Calculated properties

Formula & Symmetry & Theory & Formation energy [eV atom⁻¹] \\
\hline
orthorhombic TiCu₃P₂ & Pmc2₁ & r2SCAN+rVV10 & -0.4 \\